DFT results

Si, chromium at a substitutional site (Cr_Si), charge -1, spin 3/2, about C3v symmetry, nucleus: Si with 4 Si at 2.32 to 2.36 Å, 3.8 Å from the atom with the most spin, mean of 3 alike | PBEsol on HSE06 geometries (remark: the isotropic part lacks core polarization) | ²⁹Si isotropic hyperfine coupling constant: -5.01 MHz | b(²⁹Si) (A∥ = a + 2b): 0.05 MHz